1. acetylacetonate adlayer on the Al/Sc-terminated Al$_{3}$Sc(111) slab, 2.03 nm² cell, acac: acetylacetonate: optB88-vdW//rev-vdW-DF2 (remark: not checked against measurements) coverage-dependent average formation energy per adsorbate, θ = 0.5 nm⁻², relative to CH$_{4}$, H$_{2}$O and H$_{2}$ in the gas phase 2.62 eV, coverage-dependent average formation energy per adsorbate, θ = 1.0 nm⁻², relative to CH$_{4}$, H$_{2}$O and H$_{2}$ in the gas phase 2.65 eV, coverage-dependent average formation energy per adsorbate, θ = 1.5 nm⁻², relative to CH$_{4}$, H$_{2}$O and H$_{2}$ in the gas phase 2.68 eV, coverage-dependent average formation energy per adsorbate, θ = 2.0 nm⁻², relative to CH$_{4}$, H$_{2}$O and H$_{2}$ in the gas phase 2.70 eV, coverage-dependent average formation energy per adsorbate, θ = 2.5 nm⁻², relative to CH$_{4}$, H$_{2}$O and H$_{2}$ in the gas phase 2.79 eV, coverage-dependent average formation energy per adsorbate, θ = 3.0 nm⁻², relative to CH$_{4}$, H$_{2}$O and H$_{2}$ in the gas phase 2.88 eV
2. adlayer of atomic Mo on Mo/Si-terminated tetragonal MoSi2(110), in-plane cell area 1.25 nm²: rev-vdW-DF2 (remark: not checked against measurements; at best metastable in rev-vdW-DF2) adlayer formation energy per adsorbate at 17.6/nm², with bulk Mo as the reference state 0.76 eV
3. CH$_{3}$CH(CH$_{2}$)CH$_{3}$ adsorbed on Al-terminated θ-CuAl$_{2}$(001), in-plane cell area 1.46 nm²: r2SCAN+rVV10//rev-vdW-DF2 (remark: not checked against measurements; lies above a mixture of thinner and denser layers in rev-vdW-DF2) mean reaction energy per adsorbate for forming the adlayer from CH$_{4}$(g) and H$_{2}$(g), at 2.1 nm⁻² 2.28 eV
4. an adlayer of C2H5 on Pt(111), 1.29 nm² cell: RPBE//rev-vdW-DF2 mean reaction energy per adsorbate for forming the adlayer from CH$_{4}$(g) and H$_{2}$(g), at 7.0 nm⁻² 2.15 eV, mean reaction energy per adsorbate for forming the adlayer from CH$_{4}$(g) and H$_{2}$(g), at 7.8 nm⁻² 2.41 eV, mean reaction energy per adsorbate for forming the adlayer from CH$_{4}$(g) and H$_{2}$(g), at 9.3 nm⁻² 2.90 eV
5. adlayer of TiCp on Si-terminated C54-TiSi2(111), in-plane cell area 1.82 nm²: optB88-vdW//rev-vdW-DF2 (remark: not checked against measurements; a forced packing, past saturation) ΔE$_{f}$ per adsorbate at 4.4 nm^-2 vs. Ti(s), CH$_{4}$(g), H$_{2}$(g), mean 4.02 eV
6. CN adsorbed on Cu(111), in-plane cell area 0.9 nm²: RPBE//rev-vdW-DF2 (remark: a forced packing, past saturation) coverage-dependent average formation energy per adsorbate, θ = 14.4 nm⁻², relative to CH$_{4}$, NH$_{3}$ and H$_{2}$ in the gas phase 4.74 eV
7. adlayer of dmpd on Ru(10-11), 0.93 nm² cell, dmpd: 2,4-dimethylpentadienyl: rev-vdW-DF2 (remark: not checked against measurements) mean reaction energy per adsorbate for forming the adlayer from CH$_{4}$(g) and H$_{2}$(g), at 1.1 nm⁻² 3.70 eV, mean reaction energy per adsorbate for forming the adlayer from CH$_{4}$(g) and H$_{2}$(g), at 2.2 nm⁻² 4.24 eV
8. adlayer of RhCp on Rh(211), in-plane cell area 1.07 nm²: RPBE//rev-vdW-DF2 (remark: not checked against measurements; at best metastable in rev-vdW-DF2; a forced packing, past saturation) ΔE$_{f}$ per adsorbate at 4.7 nm^-2 vs. Rh(s), CH$_{4}$(g), H$_{2}$(g), mean 7.19 eV
9. NH(ads) layer on TiSi(210) (Si-term., b < c < a), in-plane cell area 0.97 nm²: RPBE//rev-vdW-DF2 (remark: not checked against measurements; the surface itself rearranges) mean reaction energy per adsorbate for forming the adlayer from NH$_{3}$(g) and H$_{2}$(g), at 14.4 nm⁻² 0.17 eV, mean reaction energy per adsorbate for forming the adlayer from NH$_{3}$(g) and H$_{2}$(g), at 16.4 nm⁻² 0.25 eV, mean reaction energy per adsorbate for forming the adlayer from NH$_{3}$(g) and H$_{2}$(g), at 18.5 nm⁻² 0.50 eV
10. adsorbate layer of N(CH$_{3}$)$_{2}$ on Al$_{3}$Ta(110) with Al termination, in-plane cell area 1.4 nm²: r2SCAN+rVV10//rev-vdW-DF2 (remark: not checked against measurements; a forced packing, past saturation) coverage-dependent average formation energy per adsorbate, θ = 6.5 nm⁻², relative to CH$_{4}$, NH$_{3}$ and H$_{2}$ in the gas phase 1.85 eV
11. atomic chlorine adsorbed as a layer on Al-terminated Al$_{3}$Ti(110), in-plane cell area 1.4 nm²: r2SCAN+rVV10//rev-vdW-DF2 (remark: not checked against measurements) E$_{form}$ per adsorbate (mean, 0.7 nm⁻², Cl$_{2}$(g) reference) -2.43 eV, E$_{form}$ per adsorbate (mean, 2.9 nm⁻², Cl$_{2}$(g) reference) -2.45 eV, E$_{form}$ per adsorbate (mean, 4.3 nm⁻², Cl$_{2}$(g) reference) -2.44 eV
12. an adlayer of atomic O on Si-terminated ZrSi2(021) (axes c < a < b), 0.92 nm² cell: optB88-vdW//rev-vdW-DF2 (remark: not checked against measurements) E$_{form}$ per adsorbate (mean, 1.1 nm⁻², O$_{2}$(g) reference) -4.03 eV, E$_{form}$ per adsorbate (mean, 4.4 nm⁻², O$_{2}$(g) reference) -3.91 eV